DFT results

* tetragonal WSi2 (I4/mmm), 0.2 atomic percent excess tungsten: r2SCAN + dilute-defect thermodynamics (remark: this method missed its lab check on diffusion in compounds; a lower path may exist; may not be converged with the cell's size) apparent basal-plane diffusion activation energy at 300 °C, Si antisite–vacancy complex mechanism, formation plus migration 17.25 eV, basal-plane apparent activation energy for diffusion by the W interstitial mechanism at 300 °C, formation plus migration 8.72 eV